Compound & Symmetry & Theory & Remark & Pugh's ratio B/G & v$_{l}$ [km s⁻¹] & Speed of sound (transverse waves) [km s⁻¹] & Average sound velocity [km s⁻¹] & Debye temperature [K] & Amorphous limit of the lattice thermal conductivity [W/m-K] \\
\hline
Y3Mg3Pt2Ga & P-62m & r2SCAN & metallic, and in good metals electrons carry most of the heat & 4.56 & 3.80 & 1.56 & 1.77 & 189 & 0.50 \\
C$_{16}$H$_{22}$Ce$_{2}$O$_{14}$P$_{4}$ & P$\bar{1}$ & r2SCAN+rVV10 & - & 2.30 & 4.60 & 2.41 & 2.70 & 374 & 1.1 \\
InYCa$_{2}$ & P4mm & r2SCAN & metallic, and in good metals electrons carry most of the heat & 1.66 & 3.89 & 2.25 & 2.50 & 230 & 0.45 \\
Al$_{3}$Ni$_{12}$Sb & P4/mmm & r2SCAN & metallic, and in good metals electrons carry most of the heat & 1.94 & 6.35 & 3.51 & 3.91 & 517 & 1.5 \\
NbZnBa$_{2}$O$_{6}$ & Fm$\bar{3}$m & r2SCAN & metallic, and in good metals electrons carry most of the heat & 2.25 & 5.57 & 2.94 & 3.29 & 410 & 1.1 \\
MgCr3VS8 & R3m & r2SCAN & - & 2.09 & 5.71 & 3.08 & 3.44 & 385 & 0.93 \\
Al$_{3}$Cu$_{2}$IrZr$_{2}$Hf & Amm2 & r2SCAN & metallic, and in good metals electrons carry most of the heat & 1.99 & 5.39 & 2.96 & 3.29 & 384 & 0.96 \\
C$_{16}$H$_{4}$F$_{10}$N$_{4}$ & P$\bar{1}$ & r2SCAN+rVV10 & - & 1.99 & 3.60 & 1.98 & 2.20 & 302 & 0.89 \\